optB88-vdW gives AgRhS2 (space group #166) (in the AuRhS2 lattice) a theoretical smallest direct gap of 0.977 eV.

PBEsol predicts that ZnRuGa (space group Pmmm) (on the lattice of MgRuGa) (remark: without LO-TO splitting) has a top optical phonon of 299 cm⁻¹.

WC predicts that ordered MnS0.8Se0.2 (space group #8) (in the Cd5S4Se lattice) has a largest spin moment on one atom of 4.777 μB.

PBEsol gives KAgMgSeS (space group #2) (remark: without LO-TO splitting) a top optical phonon of 358 cm⁻¹.

HSEsol predicts that BaSrBiF (space group P4/nmm) (on the lattice of BaCaBiF) has a theoretical smallest direct gap of 1.138 eV.

PBEsol predicts that ordered Mg0.25Cd0.5Zn0.25Se (space group #111) (remark: without LO-TO splitting) has a top optical phonon of 282 cm⁻¹.

PBEsol predicts that Ba2CaSbBr2Cl (space group #123) has a mean electron mass of 0.39 electron masses.

PBEsol gives Ga2Al4N3P3 (space group #8) a shear modulus (Hill average) of 64.27 GPa, a Young's modulus (Hill average) of 164.2 GPa, a Poisson's ratio (Hill average) of 0.277, a Vickers hardness (empirical estimate) of 9.705 GPa, a longitudinal speed of sound in a polycrystal of 7.688 km/s and a transverse speed of sound in a polycrystal of 4.270 km/s.

MS2 predicts that YZn2Ge2 (space group P-3m1) has a density of states within about 0.2 eV of the Fermi level of 0.396 states/eV per atom.

SCAN+rVV10 gives ordered CdS0.75Se0.25 (space group #160) a theoretical band gap of 1.1 eV.

HSE06 predicts that spinel germanium nitride (+3% strain applied along the [111] axis) has a theoretical band gap of 3.0 eV.

MACE-MPA-0 (machine-learned potential) gives ordered GeS0.5Se0.25Te0.25 (space group #8) (external pressure of 0.5 GPa) (remark: without LO-TO splitting) a top optical phonon of 243 cm⁻¹.

r²SCAN+D3(BJ) gives Sb2S2Se (space group R-3m) a mean electron mass of 0.20 electron masses.

PBEsol gives Al2BP3 (space group P3m1) (at 6 GPa) (remark: without LO-TO splitting) a top optical phonon of 732 cm⁻¹.

HSE06 gives ordered BaS0.75Se0.25 (space group #221) a theoretical smallest direct gap of 3.017 eV.

MACE-MPA-0 (machine-learned potential) gives antiperovskite tetramanganese nitride (space group #221) (external pressure of 3 GPa) (remark: without LO-TO splitting) a top optical phonon of 655 cm⁻¹.

r²SCAN+D3(BJ) predicts that YGaAl3N5 (space group #44) (+1.5% equibiaxial strain in (100)) has a mean electronic relative permittivity of 5.208 and a long-wavelength refractive index (mean over directions) of 2.282.

GAM predicts that ordered Hg0.2Cd0.8S0.2Te0.8 (space group #160) has a volume of 36 Å³ per atom.

PBEsol+SOC predicts that Nb2MoZn (space group #123) (-2.25% strain applied along the [110] axis) has a density of states within about 0.2 eV of the Fermi level of 0.491 states/eV per atom.

AM05 predicts that YRu2GaSi (space group #107) has a density of states within about 0.2 eV of the Fermi level of 0.528 states/eV per atom.

SevenNet-l3i5 (machine-learned potential) gives La6Sn2ON (space group Fm-3m) a transverse speed of sound in a polycrystal of 1.586 km/s and an elastic Debye temperature of 178.4 K.

HSE12 predicts that TiVW2 (space group P4/mmm) has a theoretical band gap of 0.0 eV.

r2SCAN predicts that LiVTe2 (space group P63/mmc) (+2% biaxial strain in the (0001) plane) (remark: doubtful: the gap is so narrow that the bands may be crossed or inverted) has a theoretical band gap of 0.1 eV.

r2SCAN gives V3MoSi2 (space group #65) a density of 6.334 g/cm³, a mean distance to the nearest neighbour of 2.538 Å, a lattice constant a of 4.028 Å, a lattice constant b of 11.81 Å, a lattice constant c of 3.362 Å and a mean distance from the V site to its 12 nearest neighbours of 2.681 Å.